Calculated properties

When the (110) facet of V₂Sn in I4/mmm (t_film = 6.9 Å) is calculated with r2SCAN meta-GGA, the vacuum work function is 4.54 eV.
When the (101̄0) facet of Ta₄W₅ in P3̄m1 (t_film = 15.7 Å) is calculated with r²SCAN+SOC, the vacuum work function is 4.15 eV.
We ran r2SCAN meta-GGA on the (100) facet of Sc₃Mo₄ in I4/mmm (t_film = 4.8 Å) and found that its vacuum work function is 3.36 eV.
We ran DFT (PBEsol) on the (100) facet of RuPd₂NiGe₂ in P4₂/nmc (t_film = 7.3 Å) and found that its vacuum work function is 4.70 eV.
When the (101) facet of Hf₃Ge₂ in P4/mbm (t_film = 4.9 Å) is calculated with r2SCAN meta-GGA, the vacuum work function is 4.18 eV.
We ran rev-vdW-DF2 on the (001) facet of LaPd₄Sn₂ in P4₂/mnm (t_film = 8.5 Å) and found that its vacuum work function is 4.32 eV.
When the (001) surface of TaVB3 in Cmcm (4.6 Å film) is calculated with HSE06 hybrid DFT, the vacuum work function is 4.81 eV.
When the (110) surface of ScV2 in I4/mmm (11.2 Å film) is calculated with HSE06 hybrid DFT, the vacuum work function is 3.99 eV.